Computed values

monoclinic HfO2 (P21/c), Sn on Hf's site next to Sn on Hf's site, charge +1, spin 1/2, about C1 symmetry, nucleus: O with 3 Hf at 2.03 to 2.16 Å, 2.83 Å from the atom with the most spin / PBEsol on HSE06 geometries / isotropic hyperfine parameter a for ¹⁷O -3.39 MHz / anisotropic part b of the ¹⁷O hyperfine interaction (A∥ = a_iso + 2b) -9.43 MHz / ¹⁷O C_Q -1.02 MHz / integrated spin magnetization in the atom's Voronoi volume 0.060 electrons
m-zirconia, gallium at the zirconium position (GaZr), charge +2, spin 3/2, about C1 symmetry, nucleus: O with 1 Ga at 2.17 Å and 2 Zr at 2.29 to 2.36 Å, with the most spin / r²SCAN on HSE06 geometries (remark: a lower, rearranged state exists; in a test radical the isotropic part was over 25% off the all-electron value) / isotropic hyperfine parameter a for ¹⁷O -34.0 MHz / anisotropic part b of the ¹⁷O hyperfine interaction (A∥ = a_iso + 2b) -39.0 MHz